Computed values

compound & space group & functional & refractive index na (E ∥ a) & nb & n (E ∥ c) \\
\hline
BaCa2WN4 & Pmn2_1 & DFT-r2SCAN & 2.220 & 2.175 & 2.198 \\